First-principles data

With HSE06, we obtain for a Si–Ti defect pair (Si_Al–Ti_Al) in wurtzite AlN (space group P63mc, No. 186) (charge 0, spin 1, about C1 symmetry, nucleus: Al with 4 N at 1.84 to 1.90 Å, 3.16 Å from the atom with the most spin) (remark: the isotropic part lacks core polarization) a ²⁷Al principal hyperfine constant Aii (smallest in magnitude) of 9.55 MHz, a principal ²⁷Al hyperfine coupling of second-largest magnitude of 10.1 MHz and a largest-magnitude principal value of the ²⁷Al hyperfine tensor of 12.1 MHz.

With HSE06, we obtain for Al-site Cr (Cr_Al) in alpha-Al2O3 (charge +1, spin 1, about C1 symmetry, nucleus: Al with 6 O at 1.85 to 1.96 Å, 3.27 Å from the atom with the most spin) (remark: the isotropic part lacks core polarization) a ²⁷Al principal hyperfine constant Aii (smallest in magnitude) of 3.77 MHz, a principal ²⁷Al hyperfine coupling of second-largest magnitude of 3.88 MHz and a largest-magnitude principal value of the ²⁷Al hyperfine tensor of 6.37 MHz.